{"formula": "Ga2AlN3", "sg": "Imm2", "case": "at 300 K", "xc": "r²SCAN", "κph ∥ a [W/(m·K)]": 150, "b-direction phonon thermal conductivity kph [W/(m·K)]": 110, "κL,c [W/(m·K)]": 120}